DFT results

Q: What does RPBE give for ordered O-for-N substitution (1 per 8 N sites) in titanium(III) nitride (TiN) (Fm-3m, No. 225) (neutral Ti8N7O cell of symmetry Fm-3m, in tension along [100], other stresses relaxed)?
A: The σ_true at 1% tensile strain is 4.26 GPa, the σ_true at 2.5% tensile strain is 9.62 GPa, the σ_true at 5% tensile strain is 16.3 GPa, the σ_true at 7.5% tensile strain is 20.9 GPa, the σ_true at 10% tensile strain is 23.7 GPa and the σ_true at 12.5% tensile strain is 24.3 GPa.

Q: What does RPBE give for boron monoarsenide (BAs) (F-43m, No. 216) (under a constant hydrostatic pressure of 8 GPa, in tension along [100], other stresses relaxed, stress and strain counted from the hydrostatic state)?
A: The σ_true at 30% tensile strain is 55.7 GPa, the σ_true at 32.5% tensile strain is 55.7 GPa and the σ_true at 35% tensile strain is 54.1 GPa.

Q: What does r2SCAN meta-GGA give for ordered Ti-for-Ru substitution (1 per 16 Ru sites) in elemental ruthenium (Ru) (P6_3/mmc, No. 194) (neutral Ru15Ti cell of symmetry P-6m2, in tension along [0001], other stresses relaxed) (remark: run without spin, though a magnetic state lies lower at the highest stress)?
A: The σ_true at 1% tensile strain is 5.24 GPa, the σ_true at 2.5% tensile strain is 12.5 GPa, the σ_true at 5% tensile strain is 22.8 GPa, the σ_true at 7.5% tensile strain is 31.3 GPa, the σ_true at 10% tensile strain is 36.3 GPa and the σ_true at 12.5% tensile strain is 36.7 GPa.

Task: estimate the RPBE result for nickel disilicide (NiSi2) (Fm-3m, No. 225) (fluorite-type structure, in tension along [100], other stresses relaxed).
Answer: σ_true at 1% tensile strain 0.63 GPa, σ_true at 2.5% tensile strain 1.68 GPa, σ_true at 5% tensile strain 3.71 GPa, σ_true at 7.5% tensile strain 5.53 GPa, σ_true at 10% tensile strain 7.34 GPa and σ_true at 12.5% tensile strain 9.22 GPa